Simulation summary

- orthorhombic LaMg2NbN4 [Pmn2_1, #31], Nb monovacancy, optimal growth conditions for forming the defect: r2SCAN with HSE06 band edges (remark: further charges may be stable) formation energy with Fermi level in mid gap 5.65 eV
- rhombohedral Sr7Zr(BO3)6 [R-3, #148], Li dopant on a Sr site, 18f (0.04, 0.46, 0.32), growth conditions giving the lowest defect formation energy: r2SCAN with HSE06 band edges (remark: further charges may be stable) formation energy with Fermi level in mid gap 0.41 eV
- cubic ZrOS [P2_13, #198], F dopant on a S site, optimal growth conditions for forming the defect: r2SCAN with HSE06 band edges formation energy with Fermi level in mid gap 0.04 eV
- 3R-WSe2 [R3m], interstitial W, in the growth that favours it most: r2SCAN+rVV10 with HSE06 band edges (remark: further charges may be stable) formation energy with Fermi level in mid gap 5.44 eV
- spinel Mg2GeO4, interstitial H atom, optimal growth conditions for forming the defect: r2SCAN with HSE06 band edges formation energy with Fermi level in mid gap 1.09 eV
- CaLaGa3S7 [P21], N on S's site, site 2a at 0.3 0.62 0.73, in the growth that favours it most: r2SCAN with HSE06 band edges (remark: further charges may be stable) formation energy with Fermi level in mid gap 1.02 eV
- chalcopyrite AgInTe2, In-on-Ag antisite, optimal growth conditions for forming the defect: r2SCAN+rVV10 with HSE06 band edges (remark: further charges may be stable) formation energy with Fermi level in mid gap 0.61 eV
- 3R-GaSe, Ga monovacancy, 3a (0, 0, 0.1), allowed μi giving the lowest defect ΔHf: r2SCAN+rVV10 with HSE06 band edges (remark: further charges may be stable) formation energy with Fermi level in mid gap 1.44 eV
- tetragonal Cu2BeSiTe4 [I-42m, #121], Li dopant on a Be site, optimal growth conditions for forming the defect: r2SCAN+rVV10 with HSE06 band edges formation energy with Fermi level in mid gap -0.08 eV
- Ag3BiCd2O6 [C2/m], O vacancy, site 8j at 0.09 0.35 0.33, in equilibrium with the phases into which the crystal would decompose: r2SCAN with HSE06 band edges (remark: further charges may be stable) formation energy with Fermi level in mid gap 1.04 eV
- monoclinic As2Se2S [C2/m, #12], F dopant on a S site, optimal growth conditions for forming the defect: r2SCAN+rVV10 with HSE06 band edges formation energy with Fermi level in mid gap 0.48 eV
- orthorhombic Y2Se3 [Fddd, #70], O dopant on a Se site, Wyckoff site 16e at 0.37, 0.12, 0.12, growth conditions giving the lowest defect formation energy: r2SCAN+rVV10 with HSE06 band edges formation energy with Fermi level in mid gap 1.25 eV
- orthorhombic Sr2MgBiSb [Cmc2_1, #36], Li dopant on a Mg site, optimal growth conditions for forming the defect: r2SCAN+rVV10 with HSE06 band edges formation energy with Fermi level in mid gap 0.20 eV
- 2H-MoTe2, Sb dopant on a Te site, optimal growth conditions for forming the defect: r2SCAN+rVV10 with HSE06 band edges (remark: further charges may be stable) formation energy with Fermi level in mid gap 0.63 eV
- CuSi2P3 [Cc], Cu vacancy, in the growth that favours it most: r2SCAN with HSE06 band edges formation energy with Fermi level in mid gap 0.64 eV
- monoclinic AgInSeS [Cc, #9], Ag monovacancy, optimal growth conditions for forming the defect: r2SCAN+rVV10 with HSE06 band edges formation energy with Fermi level in mid gap 0.55 eV
- ICl3 [P21/c], S on Cl's site, site 4e at 0.29 0.08 0.32, in equilibrium with the phases into which the crystal would decompose: r2SCAN+rVV10 with HSE06 band edges formation energy with Fermi level in mid gap 2.78 eV
- InGa2N3 [Cmc21], Ga vacancy, in equilibrium with the phases into which the crystal would decompose: r2SCAN with HSE06 band edges (remark: further charges may be stable) formation energy with Fermi level in mid gap 6.27 eV
- rhombohedral Mg4ZnSe5 [R3m, #160], Zn-on-Se antisite, 3a (0, 0, 0.95), allowed μi giving the lowest defect ΔHf: r2SCAN+rVV10 with HSE06 band edges (remark: further charges may be stable) formation energy with Fermi level in mid gap 3.19 eV
- sillenite-type Bi12SiO20, Eu dopant on a Bi site, optimal growth conditions for forming the defect: r2SCAN with HSE06 band edges formation energy with Fermi level in mid gap 0.72 eV
- alpha-SnSe [Pnma], F on Se's site, in the growth that favours it most: r2SCAN+rVV10 with HSE06 band edges (remark: further charges may be stable) formation energy with Fermi level in mid gap 0.84 eV
- monoclinic AgHg2InSe4 [Cm, #8], In monovacancy, optimal growth conditions for forming the defect: r2SCAN+rVV10 with HSE06 band edges formation energy with Fermi level in mid gap 1.17 eV
- orthorhombic CaMgGe [Pnma, #62], Ca-on-Mg antisite, optimal growth conditions for forming the defect: r2SCAN with HSE06 band edges formation energy with Fermi level in mid gap 0.34 eV
- α-Mg2C3, interstitial H atom, optimal growth conditions for forming the defect: r2SCAN with HSE06 band edges formation energy with Fermi level in mid gap 1.51 eV
- beta-SrCN2, O dopant on a N site, optimal growth conditions for forming the defect: r2SCAN with HSE06 band edges formation energy with Fermi level in mid gap 1.61 eV
- wollastonite (CaSiO3) [P-1], Cl on O's site, site 2i at 0.24 0.63 0.52, in the growth that favours it most: r2SCAN with HSE06 band edges formation energy with Fermi level in mid gap 1.64 eV
- CsOH·2H2O [Pca21], Ca on Cs's site, site 4a at 0.15 0.4 0.39, in the growth that favours it most: r2SCAN with HSE06 band edges (remark: further charges may be stable) formation energy with Fermi level in mid gap 1.43 eV
- orthorhombic NaLaGa4S8 [Fddd, #70], La-on-Ga antisite, lattice site 32h, frac. coords 0.09 0.3 0.25, in the growth limit where the defect forms most readily: r2SCAN with HSE06 band edges formation energy with Fermi level in mid gap 1.75 eV
- 8H-SiC, C-on-Si antisite, Wyckoff position 2b at (1/3, 2/3, 0.38), growth conditions that minimize the defect formation energy: r2SCAN with HSE06 band edges formation energy with Fermi level in mid gap 3.23 eV
- orthorhombic SrB2O4 [Pbcn, #60], interstitial H atom, optimal growth conditions for forming the defect: r2SCAN with HSE06 band edges formation energy with Fermi level in mid gap 1.46 eV
- Ti2Pt2SnSi [Pm], N on Si's site, site 1a at 0.25 0 0.24, in the growth that favours it most: r2SCAN with HSE06 band edges (remark: further charges may be stable) formation energy with Fermi level in mid gap 5.39 eV
- cubic Y2O3, Mg dopant on an Y site, 24d site (0.28, 0, 0.25), growth conditions most favorable to the defect: r2SCAN with HSE06 band edges (remark: further charges may be stable) formation energy with Fermi level in mid gap 0.85 eV